Relaxed structures from a DFT study of P substituting for Si at the coincidence interface of Si-terminated NiSi2(111) with O-terminated α-quartz SiO2(0001)

They can include metastable forms and reference structures, such as a clean host or a free molecule. Learned potentials proposed many of the starting structures, and made any amorphous part.

A periodic cell (Ni37O48PSi93), relaxed in r2SCAN with the first 33 atoms held:
179
Lattice="9.52 3.2978 0 -7.616 6.5957 0 -0.1953 -0.3357 27.5296" pbc="T T T"
Si -4.753 6.442 22.61
Si -0.022 7.899 22.603
Si -1.244 3.285 22.786
Si 3.394 4.51 22.949
O 3.27 1.289 23.214
O 0.032 6.485 23.381
O -1.68 4.636 23.582
O -0.311 2.35 23.738
O 7.643 2.522 23.679
O -5.038 5.407 23.823
O 2.839 5.8 23.769
O 3.867 3.497 24.172
Si -0.934 5.776 24.534
Si 3.783 1.877 24.675
Si 0.15 2.378 25.323
Si 2.154 5.787 25.291
Si 0.15 8.963 25.319
Si -5.512 5.615 25.396
Si 5.957 5.669 25.535
Ni -1.815 7.686 25.906
Ni 2.075 1.288 26.141
Ni 4.016 4.518 26.146
Ni 0.282 4.607 26.116
Ni 2.062 7.893 26.2
Ni -1.741 1.216 26.251
Ni -3.65 4.499 26.314
Si 5.871 3.309 26.742
Si 0.188 0.184 26.756
Si 2.116 3.443 26.841
Si -1.652 3.479 26.819
Si -3.659 6.703 26.821
Si 3.953 6.721 26.774
Si 0.157 6.785 26.802
Si -1.546 8.13 0.724
Si 4.198 4.815 0.846
Si 0.425 4.883 0.849
Si -1.509 1.58 0.927
Si 2.3 1.589 0.862
Si 2.289 8.18 0.897
Si -3.372 4.9 0.965
Ni 6.106 3.726 1.637
Ni 4.213 7.033 1.637
Ni 0.398 0.488 1.702
Ni -1.468 3.776 1.72
Ni 2.307 3.773 1.73
Ni -3.418 7.09 1.712
Ni 0.371 7.084 1.675
Si 4.207 2.67 2.435
Si 6.124 5.947 2.398
Si -5.321 5.956 2.404
Si -1.504 5.985 2.437
Si 2.285 5.981 2.404
Si 0.394 9.269 2.412
Si 0.414 2.671 2.453
Si 0.392 0.475 4.012
Si -1.493 3.78 4.017
Si 2.311 3.764 4.019
Si 6.101 3.765 3.958
Si -3.409 7.064 4.002
Si 0.395 7.078 3.979
Si 4.201 7.055 3.967
Ni -5.316 5.942 4.747
Ni 2.294 5.981 4.748
Ni 6.106 5.967 4.736
Ni 0.405 2.672 4.794
Ni 4.219 2.66 4.774
Ni -1.497 5.979 4.777
Ni 0.384 9.276 4.751
Si 2.311 1.53 5.527
Si -1.532 1.584 5.531
Si -3.408 4.861 5.534
Si 4.199 4.875 5.495
Si 2.296 8.168 5.526
Si 0.422 4.887 5.553
Si -1.498 8.166 5.554
Si 4.21 2.612 7.093
Si 0.405 2.66 7.108
Si -1.458 5.991 7.107
Si 0.37 9.283 7.085
Si -5.307 5.832 7.174
Si 2.389 6.022 7.162
Si 6.011 6.018 7.152
Ni 2.305 1.51 7.807
Ni -1.535 1.59 7.819
Ni 4.192 4.759 7.752
Ni -3.308 4.911 7.816
Ni 2.216 8.207 7.798
Ni 0.438 4.878 7.852
Ni -1.492 8.165 7.89
Si 0.379 0.46 8.583
Si 2.313 3.728 8.571
Si -1.486 3.771 8.566
Si 6.088 3.779 8.595
Si -3.395 7.051 8.62
Si 0.421 7.082 8.66
Ni 4.205 7.055 8.849
Si -1.504 1.496 10.138
Si 2.357 1.541 10.14
Si 4.166 5.047 10.062
Si -3.525 4.748 10.18
Si 0.387 4.9 10.191
Si 2.479 8.095 10.171
Si -1.483 8.203 10.283
Ni 0.449 0.453 10.845
Ni -1.496 3.707 10.813
Ni 2.282 3.793 10.822
Ni 6.024 3.83 10.856
Ni -3.371 6.988 10.89
Ni 0.466 7.141 10.94
Ni 4.258 7.101 11.447
Si 0.438 2.625 11.566
Si 4.139 2.584 11.584
Si -1.431 5.95 11.612
Si 7.997 2.784 11.719
Si 2.217 5.939 11.708
Si 6.182 5.931 11.725
Si -5.3 6.026 11.706
Ni 4.059 4.809 12.492
P -1.367 3.007 13.055
Si 4.041 6.725 13.677
Si 8.044 4.033 13.763
Si -0.951 5.23 13.81
Si 3.742 3.052 13.867
O 0.496 4.979 14.53
O 2.878 7.602 14.452
O -0.182 0.165 14.582
O 2.267 2.953 14.594
O 4.677 1.981 14.688
O 6.811 4.295 14.817
O -1.834 6.11 14.825
O 5.274 6.629 14.767
Si 2.15 8.709 15.392
Si 1.329 3.938 15.48
Si 6.047 5.488 15.637
Si -2.612 7.294 15.619
O 0.777 8.104 16
O -3.948 6.594 16.164
O 0.278 3.016 16.308
O -2.366 3.033 16.458
O 4.962 4.71 16.544
O 2.291 4.799 16.466
O -6.415 5.847 16.607
O -1.696 7.811 16.839
Si -1.001 3.189 17.308
Si -4.993 6.152 17.301
Si -0.187 8.157 17.3
Si 3.602 4.64 17.421
O -0.867 4.662 17.943
O 7.441 3.008 18.018
O 3.538 3.201 18.14
O -4.509 4.809 18.079
O 2.446 0.772 18.337
O 0.305 7.023 18.335
O -1.04 2.083 18.472
O 3.637 5.845 18.48
Si -0.318 5.715 19.047
Si 3.005 2.048 19.145
Si 7.884 4.053 19.175
Si 4.291 7.148 19.179
O 0.889 5.089 19.927
O -1.608 6.146 19.907
O 3.1 7.981 19.85
O 1.742 2.604 19.978
O -0.444 0.156 20.056
O 4.249 1.591 20.07
O 6.604 4.386 20.121
O -4.148 3.378 20.281
Si 1.114 3.788 20.875
Si -2.47 7.102 20.873
Si 2.319 8.959 20.856
Si 5.887 5.414 21.158
O -0.364 3.477 21.44
O -3.477 6.094 21.666
O -6.12 6.472 21.743
O 1.286 8.028 21.678
O -1.423 7.954 21.778
O 4.616 4.763 21.927
O 2.136 3.995 22.096
O -2.604 2.565 22.309

A periodic cell (Ni37O48PSi93), relaxed in r2SCAN with the first 33 atoms held:
179
Lattice="9.52 3.2978 0 -7.616 6.5957 0 -0.1953 -0.3357 27.5296" pbc="T T T"
Si -4.753 6.442 22.61
Si -0.022 7.899 22.603
Si -1.244 3.285 22.786
Si 3.394 4.51 22.949
O 3.27 1.289 23.214
O 0.032 6.485 23.381
O -1.68 4.636 23.582
O -0.311 2.35 23.738
O 7.643 2.522 23.679
O -5.038 5.407 23.823
O 2.839 5.8 23.769
O 3.867 3.497 24.172
Si -0.934 5.776 24.534
Si 3.783 1.877 24.675
Si 0.15 2.378 25.323
Si 2.154 5.787 25.291
Si 0.15 8.963 25.319
Si -5.512 5.615 25.396
Si 5.957 5.669 25.535
Ni -1.815 7.686 25.906
Ni 2.075 1.288 26.141
Ni 4.016 4.518 26.146
Ni 0.282 4.607 26.116
Ni 2.062 7.893 26.2
Ni -1.741 1.216 26.251
Ni -3.65 4.499 26.314
Si 5.871 3.309 26.742
Si 0.188 0.184 26.756
Si 2.116 3.443 26.841
Si -1.652 3.479 26.819
Si -3.659 6.703 26.821
Si 3.953 6.721 26.774
Si 0.157 6.785 26.802
Si -1.548 8.132 0.723
Si 4.195 4.816 0.845
Si 0.421 4.883 0.849
Si -1.514 1.581 0.926
Si 2.296 1.591 0.86
Si 2.286 8.18 0.895
Si -3.375 4.901 0.964
Ni 6.102 3.727 1.641
Ni 4.212 7.034 1.633
Ni 0.392 0.488 1.697
Ni -1.472 3.777 1.721
Ni 2.303 3.774 1.731
Ni -3.421 7.092 1.708
Ni 0.368 7.085 1.676
Si 4.203 2.67 2.436
Si 6.12 5.948 2.399
Si -5.326 5.958 2.399
Si -1.508 5.988 2.434
Si 2.283 5.982 2.402
Si 0.39 9.27 2.414
Si 0.41 2.671 2.451
Si 0.381 0.476 4.006
Si -1.497 3.781 4.017
Si 2.304 3.767 4.018
Si 6.094 3.766 3.96
Si -3.416 7.067 3.997
Si 0.389 7.08 3.979
Si 4.198 7.057 3.96
Ni -5.326 5.946 4.735
Ni 2.292 5.986 4.746
Ni 6.102 5.97 4.738
Ni 0.398 2.67 4.792
Ni 4.21 2.661 4.778
Ni -1.506 5.981 4.772
Ni 0.375 9.276 4.756
Si 2.302 1.529 5.528
Si -1.538 1.585 5.535
Si -3.417 4.867 5.525
Si 0.415 4.889 5.539
Si 4.195 4.877 5.489
Si 2.289 8.171 5.523
Si -1.508 8.165 5.559
Si 4.202 2.608 7.098
Si 0.394 2.661 7.107
Si -1.468 5.991 7.103
Si 0.356 9.282 7.091
Si -5.321 5.842 7.154
Si 2.391 6.028 7.16
Si 6.008 6.02 7.154
Ni 4.193 4.756 7.741
Ni 2.291 1.509 7.81
Ni -1.541 1.587 7.822
Ni -3.327 4.922 7.801
Ni 0.434 4.882 7.828
Ni 2.209 8.216 7.795
Ni -1.507 8.157 7.897
Si -1.497 3.778 8.55
Si 0.369 0.464 8.584
Si 2.308 3.737 8.553
Si 6.082 3.774 8.597
Si -3.411 7.05 8.632
Si 0.413 7.079 8.649
Ni 4.193 7.051 8.812
Si 2.339 1.566 10.142
Si 4.172 5.079 10.057
Si -1.501 1.494 10.16
Si -3.552 4.741 10.16
Si 0.375 4.912 10.175
Si 2.489 8.101 10.165
Si -1.51 8.19 10.301
Ni 0.475 0.442 10.841
Ni -1.513 3.72 10.778
Ni 2.288 3.817 10.793
Ni 6.006 3.833 10.85
Ni -3.426 6.967 10.902
Ni 0.458 7.149 10.919
Ni 4.236 7.14 11.441
Si 4.128 2.588 11.586
Si 0.429 2.666 11.558
Si -1.439 5.951 11.635
Si 7.982 2.788 11.728
Si 2.199 5.948 11.697
Si 6.177 5.952 11.749
P -5.326 6.048 11.791
Ni 4.053 4.82 12.453
Si -1.361 3.036 13.087
Si 4.051 6.665 13.7
Si 8.065 4.04 13.787
Si 3.726 3.068 13.852
Si -0.959 5.236 13.858
O 2.894 7.558 14.452
O -0.164 0.113 14.573
O 2.25 3.013 14.572
O 0.524 5.08 14.563
O 4.652 2.029 14.713
O -1.824 6.186 14.831
O 5.282 6.575 14.786
O 6.824 4.238 14.863
Si 2.169 8.673 15.394
Si 1.33 3.996 15.481
Si -2.606 7.345 15.638
Si 6.063 5.443 15.665
O 0.805 8.077 16.024
O -3.927 6.624 16.197
O 0.281 3.057 16.296
O -2.361 3.009 16.479
O 2.309 4.818 16.483
O 4.974 4.686 16.582
O -6.383 5.818 16.596
O -1.688 7.87 16.853
Si -0.99 3.204 17.309
Si -4.98 6.152 17.31
Si -0.171 8.176 17.311
Si 3.608 4.637 17.447
O -0.875 4.684 17.935
O 7.484 3.035 18.014
O -4.492 4.813 18.095
O 3.521 3.198 18.161
O 2.425 0.765 18.351
O 0.291 7.045 18.365
O -1 2.108 18.485
O 3.653 5.843 18.505
Si -0.32 5.72 19.051
Si 2.995 2.037 19.157
Si 7.9 4.081 19.178
Si 4.293 7.159 19.19
O 3.09 7.999 19.837
O 0.892 5.079 19.916
O -1.605 6.131 19.927
O 1.739 2.589 20.001
O -0.454 0.177 20.087
O 4.247 1.578 20.071
O 6.603 4.419 20.101
O -4.162 3.403 20.314
Si 1.112 3.787 20.876
Si -2.469 7.096 20.878
Si 2.315 8.964 20.858
Si 5.884 5.424 21.161
O -0.367 3.484 21.442
O -3.474 6.09 21.676
O -6.119 6.469 21.746
O 1.288 8.026 21.68
O -1.424 7.956 21.781
O 4.618 4.758 21.929
O 2.132 4.001 22.099
O -2.603 2.56 22.316

A periodic cell (Ni37O48PSi93), relaxed in r2SCAN with the first 33 atoms held:
179
Lattice="9.52 3.2978 0 -7.616 6.5957 0 -0.1953 -0.3357 27.5296" pbc="T T T"
Si -4.753 6.442 22.61
Si -0.022 7.899 22.603
Si -1.244 3.285 22.786
Si 3.394 4.51 22.949
O 3.27 1.289 23.214
O 0.032 6.485 23.381
O -1.68 4.636 23.582
O -0.311 2.35 23.738
O 7.643 2.522 23.679
O -5.038 5.407 23.823
O 2.839 5.8 23.769
O 3.867 3.497 24.172
Si -0.934 5.776 24.534
Si 3.783 1.877 24.675
Si 0.15 2.378 25.323
Si 2.154 5.787 25.291
Si 0.15 8.963 25.319
Si -5.512 5.615 25.396
Si 5.957 5.669 25.535
Ni -1.815 7.686 25.906
Ni 2.075 1.288 26.141
Ni 4.016 4.518 26.146
Ni 0.282 4.607 26.116
Ni 2.062 7.893 26.2
Ni -1.741 1.216 26.251
Ni -3.65 4.499 26.314
Si 5.871 3.309 26.742
Si 0.188 0.184 26.756
Si 2.116 3.443 26.841
Si -1.652 3.479 26.819
Si -3.659 6.703 26.821
Si 3.953 6.721 26.774
Si 0.157 6.785 26.802
Si -1.547 8.13 0.724
Si 4.194 4.816 0.845
Si 0.422 4.881 0.848
Si -1.516 1.578 0.926
Si 2.297 1.589 0.86
Si 2.288 8.18 0.897
Si -3.373 4.9 0.964
Ni 6.099 3.725 1.64
Ni 4.212 7.035 1.635
Ni 0.393 0.49 1.699
Ni -1.47 3.773 1.718
Ni 2.302 3.772 1.727
Ni -3.42 7.09 1.709
Ni 0.371 7.083 1.673
Si 4.199 2.668 2.437
Si 6.121 5.947 2.396
Si -5.325 5.958 2.399
Si -1.506 5.984 2.43
Si 2.285 5.979 2.4
Si 0.39 9.268 2.405
Si 0.411 2.672 2.455
Si 0.386 0.479 4.008
Si -1.497 3.777 4.015
Si 2.304 3.763 4.017
Si 6.09 3.764 3.959
Si -3.414 7.064 3.999
Si 0.394 7.075 3.976
Si 4.2 7.057 3.964
Ni -5.323 5.947 4.737
Ni 2.297 5.977 4.742
Ni 6.101 5.966 4.733
Ni 0.378 9.276 4.738
Ni 0.4 2.675 4.801
Ni 4.203 2.656 4.779
Ni -1.501 5.976 4.764
Si 2.298 1.526 5.541
Si -1.537 1.582 5.524
Si -3.415 4.864 5.521
Si 4.199 4.872 5.498
Si -1.506 8.164 5.539
Si 2.29 8.166 5.509
Si 0.42 4.894 5.551
Si 4.191 2.605 7.097
Si 0.395 2.669 7.116
Si -1.465 5.99 7.094
Si 0.365 9.281 7.069
Si -5.314 5.841 7.163
Si 2.399 6.015 7.156
Si 6.012 6.019 7.151
Ni 2.279 1.508 7.833
Ni -1.54 1.587 7.808
Ni 4.207 4.75 7.759
Ni -3.319 4.918 7.799
Ni 0.439 4.901 7.849
Ni 2.214 8.203 7.77
Ni -1.502 8.161 7.858
Si -1.49 3.779 8.545
Si 0.355 0.444 8.597
Si 2.311 3.737 8.56
Si 6.098 3.765 8.603
Si -3.407 7.05 8.618
Si 0.415 7.103 8.664
Ni 4.204 7.045 8.831
Si -1.518 1.528 10.132
Si 4.177 5.032 10.065
Si 2.503 8.074 10.118
Si 2.306 1.541 10.172
Si -3.545 4.749 10.167
Si 0.377 4.931 10.193
Si -1.535 8.178 10.229
Ni -1.507 3.735 10.782
Ni 2.278 3.803 10.799
Ni 0.39 0.427 10.868
Ni 6.055 3.808 10.876
Ni -3.412 6.986 10.887
Ni 0.452 7.204 10.947
Ni 4.241 7.084 11.441
Si 4.126 2.584 11.581
Si 0.427 2.656 11.561
Si -1.436 5.972 11.641
Si 2.197 5.942 11.692
Si -5.326 6.007 11.699
Si 6.187 5.952 11.743
P 7.956 2.854 11.814
Ni 4.053 4.797 12.464
Si -1.361 3.048 13.083
Si 4.048 6.675 13.687
Si 8.079 4.078 13.788
Si 3.722 3.079 13.871
Si -0.957 5.245 13.862
O -0.175 0.087 14.544
O 2.881 7.536 14.47
O 2.242 3.001 14.581
O 0.522 5.077 14.568
O 4.644 2.022 14.711
O 6.82 4.233 14.843
O -1.827 6.183 14.842
O 5.281 6.574 14.774
Si 2.151 8.658 15.392
Si 1.323 3.989 15.486
Si -2.62 7.339 15.64
Si 6.053 5.436 15.652
O 0.78 8.076 16.021
O -3.949 6.62 16.183
O 0.27 3.05 16.296
O -2.37 2.993 16.474
O 2.3 4.81 16.489
O 4.964 4.672 16.562
O -6.407 5.823 16.593
O -1.709 7.864 16.862
Si -1.002 3.196 17.308
Si -4.998 6.148 17.303
Si -0.189 8.17 17.314
Si 3.606 4.627 17.442
O -0.89 4.678 17.932
O 7.471 3.029 18.015
O -4.505 4.809 18.083
O 3.52 3.189 18.158
O 2.417 0.76 18.345
O 0.282 7.037 18.361
O -1.009 2.101 18.485
O 3.66 5.833 18.499
Si -0.325 5.709 19.048
Si 2.994 2.028 19.155
Si 7.897 4.071 19.178
Si 4.295 7.151 19.185
O 3.093 7.983 19.842
O 0.893 5.065 19.902
O -1.601 6.118 19.935
O 1.743 2.579 20.006
O -0.447 0.165 20.074
O 4.25 1.565 20.061
O 6.607 4.405 20.111
O -4.151 3.395 20.301
Si 1.113 3.781 20.875
Si -2.467 7.09 20.879
Si 2.318 8.957 20.856
Si 5.887 5.42 21.161
O -0.366 3.482 21.441
O -3.473 6.088 21.677
O -6.116 6.467 21.742
O 1.288 8.025 21.68
O -1.424 7.955 21.779
O 4.618 4.76 21.928
O 2.132 4.004 22.096
O -2.603 2.561 22.315

A periodic cell (Ni37O48PSi93), relaxed in r2SCAN with the first 33 atoms held:
179
Lattice="9.52 3.2978 0 -7.616 6.5957 0 -0.1953 -0.3357 27.5296" pbc="T T T"
Si -4.753 6.442 22.61
Si -0.022 7.899 22.603
Si -1.244 3.285 22.786
Si 3.394 4.51 22.949
O 3.27 1.289 23.214
O 0.032 6.485 23.381
O -1.68 4.636 23.582
O -0.311 2.35 23.738
O 7.643 2.522 23.679
O -5.038 5.407 23.823
O 2.839 5.8 23.769
O 3.867 3.497 24.172
Si -0.934 5.776 24.534
Si 3.783 1.877 24.675
Si 0.15 2.378 25.323
Si 2.154 5.787 25.291
Si 0.15 8.963 25.319
Si -5.512 5.615 25.396
Si 5.957 5.669 25.535
Ni -1.815 7.686 25.906
Ni 2.075 1.288 26.141
Ni 4.016 4.518 26.146
Ni 0.282 4.607 26.116
Ni 2.062 7.893 26.2
Ni -1.741 1.216 26.251
Ni -3.65 4.499 26.314
Si 5.871 3.309 26.742
Si 0.188 0.184 26.756
Si 2.116 3.443 26.841
Si -1.652 3.479 26.819
Si -3.659 6.703 26.821
Si 3.953 6.721 26.774
Si 0.157 6.785 26.802
Si -1.549 8.131 0.723
Si 4.196 4.817 0.845
Si 0.423 4.885 0.848
Si -1.512 1.581 0.926
Si 2.297 1.592 0.86
Si 2.289 8.182 0.896
Si -3.372 4.901 0.965
Ni 6.103 3.726 1.635
Ni 4.213 7.036 1.635
Ni 0.395 0.491 1.698
Ni -1.466 3.776 1.719
Ni 2.304 3.776 1.729
Ni -3.423 7.09 1.712
Ni 0.37 7.088 1.675
Si 4.202 2.671 2.433
Si 6.123 5.947 2.392
Si -5.327 5.958 2.404
Si -1.506 5.987 2.429
Si 2.284 5.984 2.401
Si 0.392 9.273 2.41
Si 0.415 2.671 2.455
Si 0.388 0.479 4.009
Si -1.49 3.78 4.015
Si 2.308 3.769 4.017
Si 6.095 3.767 3.954
Si -3.418 7.066 4.002
Si 0.393 7.085 3.978
Si 4.2 7.059 3.964
Ni -5.329 5.945 4.748
Ni 2.293 5.988 4.743
Ni 6.107 5.968 4.725
Ni 0.38 9.285 4.748
Ni 0.408 2.669 4.801
Ni 4.211 2.663 4.772
Ni -1.501 5.982 4.764
Si 2.312 1.527 5.543
Si -1.533 1.591 5.536
Si -3.415 4.865 5.514
Si 0.42 4.891 5.538
Si 4.199 4.879 5.486
Si -1.503 8.17 5.541
Si 2.285 8.171 5.531
Si 4.205 2.616 7.092
Si 0.407 2.658 7.117
Si 7.977 2.702 7.082
Si -1.467 5.992 7.089
Si 6.015 6.019 7.137
Si -5.329 5.836 7.178
Si 2.386 6.03 7.156
Ni 4.196 4.768 7.74
Ni 2.312 1.506 7.833
Ni -1.537 1.601 7.83
Ni -3.325 4.913 7.784
Ni 0.434 4.883 7.827
Ni 2.187 8.211 7.807
Ni -1.498 8.166 7.863
Si 0.372 0.466 8.586
Si 2.316 3.738 8.557
Si -1.496 3.789 8.562
Si 6.086 3.782 8.587
Si -3.381 7.041 8.638
Si 0.399 7.075 8.66
Ni 4.174 7.066 8.828
Si 4.175 5.065 10.05
Si -3.584 4.72 10.12
Si -1.499 1.539 10.162
Si 2.373 1.537 10.173
Si 0.407 4.893 10.158
Si 2.444 8.111 10.185
Si -1.478 8.248 10.238
Ni 0.454 0.464 10.837
Ni -1.506 3.785 10.807
Ni 2.301 3.794 10.803
Ni 6.025 3.859 10.841
Ni -3.311 6.961 10.915
Ni 0.427 7.117 10.95
Ni 4.232 7.112 11.438
Si 4.156 2.579 11.595
Si 0.441 2.659 11.573
Si 7.99 2.791 11.73
P -1.38 5.932 11.696
Si 2.218 5.94 11.691
Si -5.299 6.035 11.703
Si 6.184 5.961 11.749
Ni 4.063 4.813 12.461
Si -1.362 3.018 13.083
Si 4.051 6.686 13.686
Si 8.059 4.031 13.798
Si 3.731 3.083 13.861
Si -0.962 5.2 13.852
O 2.882 7.552 14.457
O -0.171 0.109 14.59
O 2.246 3.01 14.567
O 0.517 5.076 14.559
O 4.647 2.047 14.736
O -1.818 6.221 14.751
O 5.279 6.588 14.777
O 6.814 4.239 14.867
Si 2.168 8.666 15.403
Si 1.329 3.991 15.478
Si -2.601 7.339 15.619
Si 6.055 5.453 15.658
O 0.808 8.067 16.039
O -3.91 6.587 16.166
O 0.275 3.053 16.289
O -2.364 3.021 16.466
O 2.303 4.814 16.483
O 4.969 4.701 16.581
O -6.373 5.811 16.596
O -1.681 7.832 16.846
Si -0.995 3.201 17.303
Si -4.965 6.149 17.296
Si -0.173 8.162 17.32
Si 3.604 4.651 17.447
O -0.873 4.68 17.931
O 7.467 3.022 18.02
O -4.479 4.824 18.102
O 3.53 3.22 18.18
O 2.447 0.784 18.311
O 0.292 7.038 18.379
O -1.011 2.098 18.472
O 3.642 5.867 18.493
Si -0.317 5.707 19.055
Si 3.005 2.039 19.151
Si 7.891 4.076 19.175
Si 4.293 7.171 19.19
O 3.091 8.014 19.833
O 0.899 5.059 19.908
O -1.599 6.112 19.938
O 1.745 2.57 20.005
O -0.46 0.181 20.087
O 4.256 1.565 20.058
O 6.596 4.421 20.099
O -4.169 3.404 20.314
Si 1.116 3.772 20.876
Si -2.465 7.087 20.878
Si 2.312 8.971 20.859
Si 5.881 5.426 21.16
O -0.364 3.476 21.441
O -3.476 6.088 21.675
O -6.121 6.474 21.748
O 1.288 8.027 21.678
O -1.423 7.953 21.778
O 4.618 4.758 21.929
O 2.135 3.996 22.097
O -2.603 2.562 22.312

A periodic cell (Ni37O48PSi93), relaxed in r2SCAN with the first 33 atoms held:
179
Lattice="9.52 3.2978 0 -7.616 6.5957 0 -0.1953 -0.3357 27.5296" pbc="T T T"
Si -4.753 6.442 22.61
Si -0.022 7.899 22.603
Si -1.244 3.285 22.786
Si 3.394 4.51 22.949
O 3.27 1.289 23.214
O 0.032 6.485 23.381
O -1.68 4.636 23.582
O -0.311 2.35 23.738
O 7.643 2.522 23.679
O -5.038 5.407 23.823
O 2.839 5.8 23.769
O 3.867 3.497 24.172
Si -0.934 5.776 24.534
Si 3.783 1.877 24.675
Si 0.15 2.378 25.323
Si 2.154 5.787 25.291
Si 0.15 8.963 25.319
Si -5.512 5.615 25.396
Si 5.957 5.669 25.535
Ni -1.815 7.686 25.906
Ni 2.075 1.288 26.141
Ni 4.016 4.518 26.146
Ni 0.282 4.607 26.116
Ni 2.062 7.893 26.2
Ni -1.741 1.216 26.251
Ni -3.65 4.499 26.314
Si 5.871 3.309 26.742
Si 0.188 0.184 26.756
Si 2.116 3.443 26.841
Si -1.652 3.479 26.819
Si -3.659 6.703 26.821
Si 3.953 6.721 26.774
Si 0.157 6.785 26.802
Si -1.547 8.132 0.723
Si 4.197 4.816 0.845
Si 0.422 4.884 0.848
Si -1.512 1.582 0.926
Si 2.298 1.591 0.861
Si 2.288 8.18 0.896
Si -3.373 4.902 0.964
Ni 6.105 3.728 1.636
Ni 4.213 7.035 1.635
Ni 0.395 0.488 1.698
Ni -1.471 3.777 1.719
Ni 2.305 3.776 1.729
Ni -3.419 7.092 1.711
Ni 0.37 7.086 1.675
Si 0.412 2.673 2.449
Si 4.205 2.672 2.433
Si 6.121 5.948 2.399
Si -5.323 5.957 2.401
Si -1.506 5.987 2.433
Si 2.284 5.984 2.404
Si 0.392 9.27 2.411
Si 0.389 0.476 4.008
Si -1.497 3.782 4.014
Si 2.308 3.771 4.016
Si 6.098 3.767 3.956
Si -3.412 7.068 4
Si 0.393 7.081 3.978
Si 4.201 7.059 3.965
Ni -5.32 5.945 4.742
Ni 2.294 5.99 4.749
Ni 6.102 5.968 4.739
Ni 0.381 9.278 4.75
Ni 0.401 2.672 4.786
Ni 4.215 2.666 4.771
Ni -1.502 5.981 4.771
Si 2.308 1.533 5.52
Si -1.534 1.587 5.528
Si -3.413 4.865 5.529
Si 0.42 4.89 5.537
Si 4.194 4.879 5.5
Si -1.503 8.169 5.55
Si 2.293 8.175 5.529
Si 4.205 2.616 7.089
Si 0.399 2.662 7.097
Si -1.463 5.991 7.099
Si 0.362 9.289 7.084
Si -5.311 5.835 7.171
Si 2.389 6.038 7.163
Si 6.004 6.023 7.155
Ni 2.298 1.513 7.794
Ni -1.543 1.594 7.814
Ni 4.183 4.763 7.76
Ni -3.314 4.916 7.809
Ni 0.439 4.883 7.827
Ni 2.209 8.226 7.805
Ni -1.501 8.164 7.884
Si -1.487 3.778 8.548
Si 0.372 0.478 8.591
Si 2.302 3.729 8.567
Si 6.081 3.776 8.591
Si -3.4 7.051 8.616
Si 0.414 7.087 8.642
Ni 4.197 7.066 8.843
Si -1.541 1.487 10.137
Si 2.375 1.527 10.117
Si 4.159 5.049 10.063
Si -3.501 4.727 10.179
Si 0.389 4.931 10.157
Si 2.475 8.122 10.183
Si -1.481 8.191 10.285
Ni -1.449 3.691 10.789
Ni 2.254 3.781 10.815
Ni 5.998 3.819 10.847
Ni 0.451 0.499 10.859
Ni -3.358 6.964 10.887
Ni 0.478 7.153 10.916
Ni 4.257 7.092 11.435
Si 4.13 2.568 11.584
P 0.423 2.651 11.627
Si -1.406 5.943 11.635
Si 7.989 2.782 11.725
Si 2.214 5.941 11.697
Si 6.196 5.931 11.743
Si -5.299 6.015 11.694
Ni 4.048 4.789 12.464
Si -1.357 3.008 13.085
Si 4.056 6.679 13.679
Si 8.066 4.022 13.793
Si -0.94 5.22 13.849
Si 3.733 3.059 13.869
O 0.541 5.057 14.549
O 2.891 7.541 14.464
O -0.164 0.094 14.579
O 2.265 2.988 14.6
O 4.664 1.996 14.695
O -1.813 6.152 14.833
O 5.289 6.572 14.765
O 6.818 4.229 14.859
Si 2.166 8.654 15.403
Si 1.336 3.982 15.488
Si -2.602 7.316 15.629
Si 6.058 5.44 15.655
O 0.798 8.063 16.03
O -3.93 6.6 16.176
O 0.275 3.05 16.296
O -2.367 3.005 16.47
O 2.3 4.813 16.494
O 4.965 4.686 16.57
O -6.387 5.804 16.605
O -1.694 7.848 16.85
Si -0.998 3.197 17.305
Si -4.979 6.147 17.305
Si -0.18 8.163 17.315
Si 3.607 4.641 17.448
O -0.882 4.677 17.934
O 7.47 3.024 18.016
O -4.483 4.819 18.102
O 3.529 3.207 18.174
O 2.433 0.774 18.329
O 0.286 7.036 18.371
O -1.011 2.099 18.479
O 3.656 5.853 18.498
Si -0.321 5.707 19.052
Si 3.001 2.034 19.155
Si 7.894 4.072 19.176
Si 4.298 7.162 19.192
O 3.096 7.998 19.841
O 0.897 5.062 19.906
O -1.6 6.114 19.939
O 1.744 2.574 20.007
O -0.452 0.172 20.078
O 4.253 1.564 20.061
O 6.602 4.411 20.105
O -4.157 3.399 20.312
Si 1.115 3.777 20.876
Si -2.466 7.088 20.88
Si 2.315 8.964 20.858
Si 5.886 5.42 21.162
O -0.365 3.48 21.442
O -3.474 6.087 21.677
O -6.12 6.472 21.747
O 1.288 8.027 21.679
O -1.424 7.954 21.78
O 4.618 4.757 21.929
O 2.133 4 22.098
O -2.602 2.559 22.316
